First-principles data

Al5PSb4 (space group R3m) by LAK → mean electron mass 0.19 m_e
tetragonal Cs2SeF2Cl4 (space group #139) by DFT-HSE06 → mean electron mass 0.94 m_e
rhombohedral BaZnS2O8 (space group #148) by DFT-HSE06 → mean electron mass 0.51 m_e
Mg2CdZn3Te6 (space group P3m1) by optB86b-vdW → mean electron mass 0.10 m_e
orthorhombic Cd2HgZnSe2S2 (space group #25) by OFR2 → mean electron mass 0.07 m_e
trigonal GaB3As3Bi (space group #156) by DFT-HSE06 → mean electron mass 0.28 m_e
MgIn2Se3S (space group P1) by DFT-PBEsol → mean electron mass 0.16 m_e
monoclinic Mg2Si2GeO8 (space group #5) by DFT-PBEsol → mean electron mass 0.42 m_e
monoclinic SrGeSe2 (space group #8) by DFT-PBEsol → mean electron mass 0.65 m_e
Zr2N2O (space group I4/mmm) by DFT-PBEsol (remark: doubtful) → mean electron mass 0.32 m_e
tetragonal Cs2MgI2Br2 (space group #139) by DFT-PBEsol → mean electron mass 0.37 m_e
NaK2I3 (space group I4/mmm) by DFT (LDA) → mean electron mass 0.30 m_e
rhombohedral Sc2In2YN5 (space group #160) by vdW-DF-cx → mean electron mass 0.53 m_e
Al7N3Sb4 (space group R3) by DFT-PBEsol (remark: doubtful) → mean electron mass 0.11 m_e
tetragonal lanthanum orthoantimonate (space group #88) by DFT-HSE06 → mean electron mass 0.46 m_e
tetragonal InGa2P2As (space group #119) by optB88-vdW → mean electron mass 0.04 m_e
tetragonal RbLi2BN2 (space group #139) by DFT-r2SCAN → mean electron mass 0.53 m_e
monoclinic Hg2MgZn3S4Se2 (space group #6) by mBJ → mean electron mass 0.20 m_e
rhombohedral Na8SF6 (space group #148) by r²SCAN+D4 → mean electron mass 0.50 m_e
monoclinic manganese niobate (space group #12) by DFT-r2SCAN → mean electron mass 1.35 m_e
monoclinic ordered Al2Se0.5S2.5 (space group #8) by r²SCAN+D4 (remark: doubtful) → mean electron mass 0.41 m_e
CaHgSe2 (space group R-3m) by PBEsol+D3(BJ) → mean electron mass 0.10 m_e
orthorhombic Ba2CaS3 (space group #71) by GLLB-SC (remark: doubtful) → mean electron mass 0.47 m_e
Cd6HgS6Se (space group R3m) by DFT-r2SCAN → mean electron mass 0.12 m_e
rhombohedral Li4BaBi2 (space group #166) by DFT-PBEsol → mean electron mass 0.35 m_e
Mg2ZnCd3Se4Te2 (space group Cm) by HISS → mean electron mass 0.15 m_e
RbHSe (space group P21/m) by DFT-r2SCAN → mean electron mass 0.36 m_e
monoclinic CsRb3Au2HCl (space group #6) by LMBJ → mean electron mass 0.74 m_e
CsLiHgSe2 (space group I-4m2) by MS1 → mean electron mass 0.19 m_e
monoclinic InBi5S2Se2Te5 (space group #8) by r²SCAN+D3(BJ) → mean electron mass 0.26 m_e
BaSn2Te3 (space group P-3m1) by DFT-r2SCAN → mean electron mass 0.20 m_e
monoclinic Cs2CaCd2S4 (space group #12) by DFT-r2SCAN → mean electron mass 0.31 m_e